Relaxed structures from a DFT study of the reaction Sn-O-H* + SiMe3(NMe2) → Sn-O-SiMe3* + HNMe2 (next cycle's ligand exchange; following O-H* + SnCl4 → O-SnCl3* + HCl and then O-SnCl3* + H2O → O-SnCl2(OH)* + HCl and then O-SnCl2(OH)* + H2O → O-SnCl(OH)2* + HCl and then O-SnCl(OH)2* + H2O → O-Sn(OH)3* + HCl; the grafted Sn is bonded to one O and one OH of the surface) on α-cristobalite SiO2(101) with 4.9 single silanols per nm²

They can include metastable forms, forms that only their symmetry keeps from distorting, and reference structures, such as a clean host or a free molecule. Many lattices were held, and may come from another functional. Learned potentials proposed many of the starting structures, and made any amorphous part.

A slab (3 C, 26 H, 67 O, 33 Si and 1 Sn atoms), relaxed in r2SCAN+rVV10 with the first 40 atoms held:
130
Lattice="12.8567 0 0 -2.0524 12.6918 0 0 0 27.5" pbc="T T F"
H 7.08 2.814 6
H 3.353 5.987 6
H -0.375 9.16 6
H 8.755 12.333 6
H 1.73 0.184 6.474
H 10.859 3.357 6.474
H 7.132 6.53 6.474
H 3.405 9.703 6.474
O 5.86 1.102 7.332
O 2.133 4.275 7.332
O 11.262 7.448 7.332
O 7.535 10.621 7.332
Si 6.589 2.542 7.355
Si 2.862 5.715 7.355
Si -0.866 8.888 7.355
Si 8.264 12.061 7.355
Si 2.254 0.294 7.843
O 9.266 0.518 7.774
Si 11.383 3.467 7.843
O 5.539 3.691 7.774
Si 7.656 6.64 7.843
O 1.812 6.864 7.774
Si 3.929 9.813 7.843
O 10.942 10.037 7.774
O 0 2.816 7.898
O 9.129 5.989 7.898
O 5.402 9.162 7.898
O 1.675 12.335 7.898
Si 5.232 0.017 8.345
O 2.383 1.84 8.29
Si 1.505 3.19 8.345
O 11.512 5.013 8.29
Si 10.634 6.363 8.345
O 7.785 8.186 8.29
Si 6.907 9.536 8.345
O 4.058 11.358 8.29
O 7.806 2.577 8.414
O 4.078 5.75 8.414
O 0.351 8.923 8.414
O 9.48 12.096 8.414
Si 9.106 1.72 8.849
Si 1.649 8.064 8.85
Si 10.78 11.239 8.848
O 10.408 2.675 8.866
Si 5.377 4.891 8.854
O 6.68 5.848 8.865
O 2.954 9.018 8.868
O -0.773 12.192 8.866
O 5.26 0.681 9.818
O 1.549 3.829 9.825
O 10.647 7.002 9.828
O 6.926 10.151 9.84
O 8.925 1.129 10.344
O 5.184 4.307 10.347
O 1.434 7.47 10.336
O 10.571 10.662 10.34
O 0.119 2.137 11.218
O 1.837 11.626 11.167
Si 4.603 0.386 11.26
Si 0.903 3.555 11.274
O 9.247 5.328 11.277
Si 10.023 6.749 11.294
O 5.531 8.463 11.304
Si 6.322 9.871 11.307
O -0.121 4.751 11.625
O 3.569 1.547 11.67
O 9.008 7.949 11.669
O 5.288 11.07 11.677
Si -1.729 10.852 11.848
Si 9.459 1.341 11.859
Si 5.699 4.479 11.874
Si 1.966 7.638 11.854
O 3.435 6.998 12.023
O -0.257 10.205 11.984
O 10.921 0.702 12.076
O 7.174 3.85 12.056
O 9.572 2.899 12.245
O 2.117 9.202 12.246
O -1.588 12.415 12.24
Si 12.466 1.089 12.349
O 5.821 6.035 12.287
Si 1.283 10.587 12.29
O 5.795 0.41 12.368
O 2.061 3.556 12.4
Si 8.702 4.26 12.374
O 11.212 6.762 12.388
Si 4.958 7.395 12.394
O 7.494 9.924 12.417
Si 5.078 12.281 12.711
O 8.411 0.554 12.825
Si 3.376 2.702 12.805
O 4.674 3.672 12.829
Si -0.343 5.882 12.766
O 0.941 6.869 12.841
Si 8.838 9.095 12.808
O 10.107 10.094 12.841
O 1.479 11.296 13.715
O -0.209 1.779 13.814
O 8.811 4.88 13.867
O 5.172 7.981 13.884
H 9.696 5.061 14.209
O -0.679 5.177 14.192
O 4.729 11.664 14.217
H 0.633 1.615 14.262
O 3.047 2.078 14.257
H -0.366 4.273 14.318
O 8.714 8.484 14.3
H 4.532 8.546 14.357
H 7.991 7.868 14.462
H -0.252 9.05 14.517
H 5.285 10.944 14.545
H 3.709 1.558 14.754
H -0.757 12.094 14.823
Sn 2.557 11.256 15.334
H 5.769 0.756 15.502
H 11.172 8.681 15.463
C -0.616 8.911 15.54
O 3.733 9.663 15.527
O 4.87 0.478 15.713
H 10.618 11.771 15.727
C -1.158 11.913 15.826
H -0.115 8.03 15.956
H 3.342 9.116 16.222
H 1.064 0.118 16.431
Si -0.331 10.424 16.592
O 1.299 10.721 16.715
H 10.843 9.937 18.337
C -0.938 10.142 18.327
H -0.432 9.288 18.787
H -0.756 11.017 18.956

A slab (3 C, 26 H, 67 O, 33 Si and 1 Sn atoms), relaxed in r2SCAN+rVV10 with the first 40 atoms held:
130
Lattice="12.8567 0 0 -2.0524 12.6918 0 0 0 27.5" pbc="T T F"
H 7.08 2.814 6
H 3.353 5.987 6
H -0.375 9.16 6
H 8.755 12.333 6
H 1.73 0.184 6.474
H 10.859 3.357 6.474
H 7.132 6.53 6.474
H 3.405 9.703 6.474
O 5.86 1.102 7.332
O 2.133 4.275 7.332
O 11.262 7.448 7.332
O 7.535 10.621 7.332
Si 6.589 2.542 7.355
Si 2.862 5.715 7.355
Si -0.866 8.888 7.355
Si 8.264 12.061 7.355
Si 2.254 0.294 7.843
O 9.266 0.518 7.774
Si 11.383 3.467 7.843
O 5.539 3.691 7.774
Si 7.656 6.64 7.843
O 1.812 6.864 7.774
Si 3.929 9.813 7.843
O 10.942 10.037 7.774
O 0 2.816 7.898
O 9.129 5.989 7.898
O 5.402 9.162 7.898
O 1.675 12.335 7.898
Si 5.232 0.017 8.345
O 2.383 1.84 8.29
Si 1.505 3.19 8.345
O 11.512 5.013 8.29
Si 10.634 6.363 8.345
O 7.785 8.186 8.29
Si 6.907 9.536 8.345
O 4.058 11.358 8.29
O 7.806 2.577 8.414
O 4.078 5.75 8.414
O 0.351 8.923 8.414
O 9.48 12.096 8.414
Si 1.65 8.063 8.849
Si 9.106 1.719 8.851
O 10.408 2.674 8.866
Si 5.378 4.892 8.851
O 6.68 5.849 8.866
O 2.953 9.02 8.868
Si 10.78 11.239 8.85
O -0.773 12.193 8.866
O 5.261 0.683 9.815
O 1.546 3.821 9.83
O 10.642 7.002 9.829
O 6.92 10.161 9.835
O 8.921 1.131 10.348
O 5.181 4.302 10.339
O 1.445 7.465 10.335
O 10.58 10.664 10.345
Si 4.587 0.402 11.25
O 0.097 2.147 11.231
O 1.81 11.647 11.162
Si 0.893 3.559 11.278
O 9.244 5.335 11.288
Si 10.017 6.758 11.297
O 5.515 8.488 11.303
Si 6.308 9.895 11.301
O 3.561 1.577 11.642
O -0.122 4.766 11.622
O 9.004 7.96 11.668
O 5.277 11.096 11.669
Si 9.443 1.344 11.868
Si 5.698 4.488 11.863
Si 1.97 7.646 11.854
Si -1.734 10.859 11.859
O 3.438 7.011 12.048
O -0.261 10.219 12.017
O 10.905 0.703 12.092
O 7.169 3.851 12.051
O 9.564 2.903 12.249
O 2.118 9.215 12.226
O -1.6 12.423 12.247
O 5.832 6.049 12.252
Si 1.285 10.6 12.29
O 5.767 0.424 12.369
Si 12.449 1.094 12.36
O 2.043 3.554 12.416
Si 8.693 4.263 12.379
O 11.21 6.775 12.389
Si 4.969 7.404 12.391
O 7.485 9.945 12.407
Si 5.05 12.301 12.711
O 8.389 0.563 12.833
Si 3.377 2.717 12.793
O 4.66 3.703 12.82
Si -0.344 5.896 12.764
O 0.938 6.885 12.839
Si 8.822 9.108 12.805
O 10.099 10.097 12.847
O 1.521 11.299 13.715
O -0.224 1.776 13.829
O 8.791 4.88 13.874
O 5.22 7.971 13.884
O 3.088 2.063 14.242
H 9.67 5.087 14.215
O -0.67 5.189 14.192
O 4.677 11.643 14.2
H 0.626 1.62 14.264
H -0.377 4.277 14.304
O 8.667 8.499 14.295
H 4.587 8.531 14.376
H 7.881 7.964 14.459
H -0.184 9.041 14.519
H 5.26 10.946 14.535
H 3.78 1.538 14.692
H -0.691 12.093 14.888
Sn 2.632 11.238 15.309
H 11.254 8.657 15.481
C -0.533 8.886 15.545
O 3.784 9.628 15.525
O 4.897 0.461 15.746
H 10.681 11.695 15.756
H -0.026 7.999 15.938
C -1.102 11.871 15.879
H 3.384 9.091 16.222
H 1.075 0.068 16.507
H 4.506 0.614 16.616
Si -0.24 10.385 16.615
O 1.387 10.703 16.726
H 10.956 9.858 18.371
C -0.827 10.07 18.353
H -0.311 9.211 18.792
H -0.645 10.934 18.998

A slab (3 C, 26 H, 67 O, 33 Si and 1 Sn atoms), relaxed in r2SCAN+rVV10 with the first 40 atoms held:
130
Lattice="12.8567 0 0 -2.0524 12.6918 0 0 0 27.5" pbc="T T F"
H 7.08 2.814 6
H 3.353 5.987 6
H -0.375 9.16 6
H 8.755 12.333 6
H 1.73 0.184 6.474
H 10.859 3.357 6.474
H 7.132 6.53 6.474
H 3.405 9.703 6.474
O 5.86 1.102 7.332
O 2.133 4.275 7.332
O 11.262 7.448 7.332
O 7.535 10.621 7.332
Si 6.589 2.542 7.355
Si 2.862 5.715 7.355
Si -0.866 8.888 7.355
Si 8.264 12.061 7.355
Si 2.254 0.294 7.843
O 9.266 0.518 7.774
Si 11.383 3.467 7.843
O 5.539 3.691 7.774
Si 7.656 6.64 7.843
O 1.812 6.864 7.774
Si 3.929 9.813 7.843
O 10.942 10.037 7.774
O 0 2.816 7.898
O 9.129 5.989 7.898
O 5.402 9.162 7.898
O 1.675 12.335 7.898
Si 5.232 0.017 8.345
O 2.383 1.84 8.29
Si 1.505 3.19 8.345
O 11.512 5.013 8.29
Si 10.634 6.363 8.345
O 7.785 8.186 8.29
Si 6.907 9.536 8.345
O 4.058 11.358 8.29
O 7.806 2.577 8.414
O 4.078 5.75 8.414
O 0.351 8.923 8.414
O 9.48 12.096 8.414
Si 1.648 8.064 8.85
Si 10.78 11.239 8.848
Si 9.108 1.72 8.851
O 10.409 2.676 8.866
Si 5.377 4.892 8.854
O 6.68 5.848 8.865
O 2.954 9.018 8.868
O -0.773 12.194 8.866
O 5.253 0.673 9.822
O 1.544 3.83 9.824
O 10.645 7.005 9.826
O 6.925 10.149 9.841
O 8.94 1.131 10.35
O 1.426 7.475 10.336
O 10.575 10.655 10.336
O 5.182 4.317 10.351
O 0.109 2.147 11.229
O 1.814 11.64 11.196
Si 4.591 0.394 11.264
Si 0.89 3.566 11.269
O 9.23 5.334 11.265
Si 10.006 6.757 11.286
O 5.504 8.475 11.3
Si 6.308 9.875 11.304
O -0.135 4.765 11.613
O 3.568 1.57 11.663
O 8.988 7.955 11.652
O 5.282 11.085 11.662
Si -1.739 10.85 11.849
Si 9.457 1.353 11.87
Si 5.687 4.5 11.881
Si 1.948 7.649 11.857
O 3.413 7 12.028
O -0.27 10.201 12.005
O 10.918 0.725 12.124
O 7.16 3.87 12.075
O 9.557 2.913 12.25
O 2.108 9.211 12.249
O -1.593 12.416 12.224
O 5.804 6.056 12.294
Si 1.265 10.592 12.316
O 5.784 0.419 12.373
Si 12.473 1.093 12.365
O 2.046 3.575 12.398
Si 8.692 4.277 12.374
O 11.189 6.767 12.387
Si 4.933 7.412 12.396
O 7.47 9.919 12.424
Si 5.07 12.288 12.703
O 8.399 0.565 12.826
Si 3.364 2.724 12.797
O 4.66 3.694 12.835
Si -0.363 5.891 12.757
O 0.916 6.884 12.84
Si 8.821 9.093 12.802
O 10.081 10.101 12.827
O 1.457 11.29 13.746
O -0.158 1.759 13.835
O 8.819 4.91 13.862
O 5.134 8.013 13.881
H 0.742 1.704 14.191
O 3.025 2.091 14.245
H 9.71 5.074 14.197
O -0.703 5.182 14.18
O 4.722 11.659 14.206
H -0.36 4.293 14.327
O 8.717 8.467 14.287
H 8.046 7.794 14.441
H 4.478 8.553 14.361
H 5.265 10.924 14.525
H 3.707 1.586 14.738
H -0.969 11.776 14.874
H 5.781 0.857 15.349
Sn 2.575 11.334 15.336
H -1.345 10.139 15.414
O 3.686 9.701 15.547
O 4.9 0.577 15.624
C -1.299 11.184 15.734
H 10.537 11.498 15.975
H 3.3 9.186 16.269
H 2.265 1.164 16.793
O 1.37 10.909 16.799
Si -0.157 11.428 17.187
C 1.946 0.545 17.638
H 0.957 0.897 17.947
H -0.726 9.337 18.381
H 2.641 0.732 18.462
C -0.694 10.399 18.641
H -1.694 10.689 18.979
H -0.007 10.519 19.484

A slab (3 C, 26 H, 67 O, 33 Si and 1 Sn atoms), relaxed in r2SCAN+rVV10 with the first 40 atoms held:
130
Lattice="12.8567 0 0 -2.0524 12.6918 0 0 0 27.5" pbc="T T F"
H 7.08 2.814 6
H 3.353 5.987 6
H -0.375 9.16 6
H 8.755 12.333 6
H 1.73 0.184 6.474
H 10.859 3.357 6.474
H 7.132 6.53 6.474
H 3.405 9.703 6.474
O 5.86 1.102 7.332
O 2.133 4.275 7.332
O 11.262 7.448 7.332
O 7.535 10.621 7.332
Si 6.589 2.542 7.355
Si 2.862 5.715 7.355
Si -0.866 8.888 7.355
Si 8.264 12.061 7.355
Si 2.254 0.294 7.843
O 9.266 0.518 7.774
Si 11.383 3.467 7.843
O 5.539 3.691 7.774
Si 7.656 6.64 7.843
O 1.812 6.864 7.774
Si 3.929 9.813 7.843
O 10.942 10.037 7.774
O 0 2.816 7.898
O 9.129 5.989 7.898
O 5.402 9.162 7.898
O 1.675 12.335 7.898
Si 5.232 0.017 8.345
O 2.383 1.84 8.29
Si 1.505 3.19 8.345
O 11.512 5.013 8.29
Si 10.634 6.363 8.345
O 7.785 8.186 8.29
Si 6.907 9.536 8.345
O 4.058 11.358 8.29
O 7.806 2.577 8.414
O 4.078 5.75 8.414
O 0.351 8.923 8.414
O 9.48 12.096 8.414
Si 9.104 1.72 8.847
Si 1.649 8.064 8.85
Si 10.78 11.239 8.849
O 10.409 2.672 8.868
Si 5.378 4.892 8.853
O 6.681 5.849 8.866
O 2.954 9.019 8.868
O -0.773 12.193 8.867
O 5.26 0.679 9.819
O 1.551 3.813 9.833
O 10.648 7.001 9.829
O 6.935 10.154 9.838
O 8.896 1.128 10.336
O 5.193 4.31 10.347
O 1.438 7.471 10.338
O 10.576 10.666 10.344
O 1.832 11.633 11.173
Si 4.606 0.389 11.263
O 0.111 2.147 11.255
Si 0.917 3.553 11.291
O 9.274 5.311 11.281
Si 10.033 6.742 11.298
O 5.54 8.456 11.288
Si 6.326 9.866 11.299
O -0.098 4.761 11.633
O 3.58 1.553 11.68
O 9.009 7.933 11.677
O 5.286 11.059 11.668
Si 9.453 1.322 11.843
Si 5.714 4.483 11.872
Si 1.974 7.644 11.854
Si -1.729 10.849 11.855
O 10.914 0.665 12.007
O 3.442 7.002 12.024
O -0.255 10.207 11.997
O 7.19 3.852 12.054
O 9.58 2.875 12.245
O 2.126 9.209 12.242
O 5.834 6.04 12.286
Si 1.286 10.591 12.295
O -1.597 12.409 12.266
O 5.8 0.401 12.37
Si 12.441 1.076 12.35
O 2.076 3.553 12.416
Si 8.722 4.244 12.374
O 11.224 6.766 12.39
Si 4.968 7.397 12.386
O 7.495 9.918 12.413
Si 5.08 12.266 12.705
O 8.417 0.534 12.822
Si 3.397 2.707 12.821
O 4.691 3.682 12.829
Si -0.329 5.892 12.772
O 0.95 6.884 12.849
Si 8.836 9.086 12.809
O 10.108 10.081 12.842
O 1.484 11.293 13.724
O 12.565 1.761 13.821
O 8.837 4.857 13.87
O 5.184 8.001 13.87
H 9.724 5.036 14.208
O -0.665 5.188 14.199
O 4.734 11.636 14.208
O 3.113 2.091 14.281
H -0.31 4.303 14.343
O 8.701 8.483 14.304
H 4.526 8.536 14.354
H 0.296 1.329 14.453
H 7.964 7.885 14.469
H -0.325 9.12 14.538
H 5.28 10.899 14.518
H 3.792 1.586 14.768
H -0.692 12.198 14.828
Sn 2.575 11.263 15.335
H 5.835 0.731 15.5
H 11.095 8.804 15.5
O 3.726 9.653 15.54
C -0.687 9.007 15.565
O 4.936 0.472 15.731
H 10.646 11.89 15.695
C -1.131 12.029 15.817
H -0.207 8.12 15.991
H 3.331 9.11 16.236
H 1.093 0.226 16.434
Si -0.343 10.52 16.598
O 1.292 10.77 16.712
H 10.809 10.128 18.346
C -0.965 10.286 18.335
H -0.497 9.416 18.806
H -0.744 11.16 18.954

A slab (3 C, 26 H, 67 O, 33 Si and 1 Sn atoms), relaxed in r2SCAN+rVV10 with the first 40 atoms held:
130
Lattice="12.8567 0 0 -2.0524 12.6918 0 0 0 27.5" pbc="T T F"
H 7.08 2.814 6
H 3.353 5.987 6
H -0.375 9.16 6
H 8.755 12.333 6
H 1.73 0.184 6.474
H 10.859 3.357 6.474
H 7.132 6.53 6.474
H 3.405 9.703 6.474
O 5.86 1.102 7.332
O 2.133 4.275 7.332
O 11.262 7.448 7.332
O 7.535 10.621 7.332
Si 6.589 2.542 7.355
Si 2.862 5.715 7.355
Si -0.866 8.888 7.355
Si 8.264 12.061 7.355
Si 2.254 0.294 7.843
O 9.266 0.518 7.774
Si 11.383 3.467 7.843
O 5.539 3.691 7.774
Si 7.656 6.64 7.843
O 1.812 6.864 7.774
Si 3.929 9.813 7.843
O 10.942 10.037 7.774
O 0 2.816 7.898
O 9.129 5.989 7.898
O 5.402 9.162 7.898
O 1.675 12.335 7.898
Si 5.232 0.017 8.345
O 2.383 1.84 8.29
Si 1.505 3.19 8.345
O 11.512 5.013 8.29
Si 10.634 6.363 8.345
O 7.785 8.186 8.29
Si 6.907 9.536 8.345
O 4.058 11.358 8.29
O 7.806 2.577 8.414
O 4.078 5.75 8.414
O 0.351 8.923 8.414
O 9.48 12.096 8.414
Si 1.652 8.066 8.847
Si 9.108 1.718 8.858
O 10.408 2.677 8.866
Si 5.378 4.891 8.852
O 6.679 5.849 8.867
O 2.955 9.021 8.867
Si 10.78 11.238 8.856
O -0.774 12.193 8.866
O 5.216 0.658 9.827
O 1.52 3.852 9.812
O 10.662 7.005 9.824
O 6.92 10.191 9.819
O 5.189 4.308 10.348
O 1.464 7.473 10.339
O 8.936 1.151 10.364
O 10.586 10.66 10.354
O 0.087 2.18 11.239
O 9.179 5.361 11.235
O 5.449 8.562 11.243
Si 4.567 0.462 11.292
Si 0.847 3.611 11.251
Si 9.977 6.772 11.26
Si 6.248 9.977 11.264
O 1.716 11.744 11.324
O 3.577 1.691 11.636
O -0.191 4.811 11.571
O 8.965 7.988 11.579
O 5.245 11.189 11.603
Si 9.405 1.373 11.903
Si 5.659 4.541 11.88
Si 1.923 7.716 11.869
Si 11.067 10.871 11.89
O 3.397 7.104 12.15
O -0.325 10.246 12.136
O 10.882 0.786 12.174
O 7.127 3.932 12.153
O 5.792 6.121 12.205
O 2.053 9.28 12.224
O 9.509 2.946 12.266
Si 4.948 7.482 12.338
O -1.67 12.438 12.255
O 5.767 0.486 12.379
Si 12.439 1.142 12.389
O 2.007 3.684 12.369
Si 8.673 4.32 12.376
O 11.126 6.785 12.403
O 7.416 9.976 12.381
Si 1.214 10.655 12.426
Si -0.4 5.923 12.732
Si 8.731 9.105 12.732
Si 3.313 2.817 12.784
O 0.865 6.933 12.816
O 10.008 10.09 12.841
Si 5.021 12.294 12.776
O 8.354 0.595 12.856
O 4.605 3.804 12.856
O -0.142 1.826 13.843
O 8.899 5.014 13.838
O 5.191 8.122 13.835
O 1.445 11.227 13.907
H 0.782 1.803 14.146
H 6.117 8.288 14.082
O 8.347 8.362 14.134
O 2.92 2.174 14.206
H 9.805 4.97 14.176
O -0.71 5.195 14.157
O 4.727 11.574 14.189
H -0.339 4.313 14.291
H 8.693 7.472 14.275
H 2.638 6.366 14.526
H 3.608 1.622 14.68
H 4.059 8.995 14.708
H 5.63 1.276 15.018
H 0.395 8.489 15.058
Sn 2.971 11.5 15.119
O 4.845 0.814 15.335
O 3.329 9.355 15.275
H 4.035 6.301 15.615
C 2.962 6.506 15.558
C 0.72 8.541 16.101
H 2.453 5.747 16.164
Si 2.529 8.175 16.252
H 0.478 9.532 16.492
H 0.141 7.802 16.664
O 2.516 11.249 17.008
H 2.335 12.124 17.375
H 4.249 8.135 18.021
C 3.169 8.305 17.986
H 2.96 9.288 18.41
H 2.696 7.543 18.615
